DFT results

With SevenNet-0 (machine-learned potential), we obtain for the point defect $\mathrm{Al_{Mg}}$ in cubic Mg$_6$SiO$_8$ (Fm$\bar{3}$m, no. 225) (on 1 of 12 sublattice sites) a substitution energy E$_{sub}$ of 1.77 eV.
With HSE06, we obtain for S substituting for P (site 2 of 3) in Y2RuNi3P4 (P-4m2) (1 in 16) a density of states within about 0.4 eV of the Fermi energy of 0.318 states/eV per atom.
With PBEsol, we obtain for the monoclinic NiCu(001) surface (C2/m, no. 12) (11.5 Å thick layer) a computed band-gap energy of 0.00 eV.
Calculations on the point defect $\mathrm{As_{S}}^{0}$ (site 1 of 2) in monoclinic La$_4$GeAsS$_2$ (P2/m, no. 10) (calculated in a cell of 32 atoms) with r2SCAN yield a density of states within about 0.4 eV of the Fermi energy of 0.243 states/eV per atom.